Simulation summary

| Compound | Symmetry | System | Theory | Energy of formation [eV] |
|---|---|---|---|---|
| TaNb2Mo5 | I4/mmm | point defect H_i⁰, 32-atom supercell, referenced to the pure elements | PET-MAD-S 1.6 (machine-learned potential) | -0.18 |